Simulation summary

Q: What does r²SCAN+rVV10+SOC give for ordered IrSnSe0.5S0.5 [Pc] (+2.4% biaxial strain in the (010) plane)?
A: The hole mass (harmonic mean over directions) is 0.254 m_e.

Q: What does EAM (force field) give for CoNiAl6 [R3m]?
A: The elastic constant C44 is 28.82 GPa, the Poisson's ratio (Hill average) is 0.312, the longitudinal speed of sound in a polycrystal is 5.379 km/s, the transverse speed of sound in a polycrystal is 2.811 km/s and the elastic Debye temperature is 376.9 K.